{"compound": "Ta3MnFe2", "space_group": "P4/mmm", "method": "r²SCAN", "magnetocrystalline anisotropy field from self-consistent r2SCAN calculations [T]": 30.1, "magnetic hardness parameter κ (self-consistent r2SCAN)": 7.53, "(BH)max upper limit (r2SCAN, self-consistent) [kJ/m³]": 14, "magnetization μ_0M (r2SCAN) [T]": 0.27}
{"compound": "trigonal Bi2MnSc", "space_group": "P-3m1, #164", "method": "r²SCAN", "magnetocrystalline anisotropy field from self-consistent r2SCAN calculations [T]": 8.6, "magnetic hardness parameter κ (self-consistent r2SCAN)": 3.05, "(BH)max upper limit (r2SCAN, self-consistent) [kJ/m³]": 42}